With DD-PBE0 on HSE06 geometries, we obtain for the Sn-Si pair (Sn$_{Si}$–Si$_{i}$) in diamond cubic elemental silicon (charge +1, spin 1/2, about Cs symmetry, nucleus: Si with 6 Si at 2.43 to 2.77 Å and 1 Sn at 2.68 Å, part of the defect and with the most spin) (remark: this charge is never the stable one; the isotropic part lacks core polarization) an isotropic ²⁹Si hyperfine coupling a of -57.8 MHz and an axial ²⁹Si hyperfine coupling b (A∥ = a + 2b) of -24.7 MHz.
Calculations on Fe substituting for Si (Fe$_{Si}$) in alpha-quartz silicon dioxide [P3$_{2}$21, no. 154] (charge -1, spin 5/2, about C2 symmetry, nucleus: Si with 4 O at 1.58 to 1.63 Å, 3.15 Å from the atom with the most spin, mean of 2 alike) with PBEsol on HSE06 geometries (remark: the isotropic part lacks core polarization) yield an isotropic ²⁹Si hyperfine coupling a of -8.04 MHz and an axial ²⁹Si hyperfine coupling b (A∥ = a + 2b) of -0.75 MHz.
With r2SCAN on HSE06 geometries, we obtain for interstitial Fe (Fe$_{i}$) in β-trisilicon tetranitride (charge -2, spin 1, about Cs symmetry, nucleus: Si with 4 N at 1.71 to 1.74 Å, 3.69 Å from the atom with the most spin, mean of 2 alike) (remark: the isotropic part lacks core polarization) an isotropic ²⁹Si hyperfine coupling a of 7.25 MHz and an axial ²⁹Si hyperfine coupling b (A∥ = a + 2b) of -0.37 MHz.
With HSE06 hybrid DFT, we obtain for the Al-C pair (Al$_{Si}$–C$_{i}$) in 4H-carborundum (4H polytype, charge 0, spin 1/2, on the quasi-cubic site of Si, about Cs symmetry, nucleus: Si with 5 C at 1.84 to 1.98 Å, 1.98 Å from the atom with the most spin) (remark: the isotropic part lacks core polarization) an isotropic ²⁹Si hyperfine coupling a of 31.1 MHz and an axial ²⁹Si hyperfine coupling b (A∥ = a + 2b) of 1.77 MHz.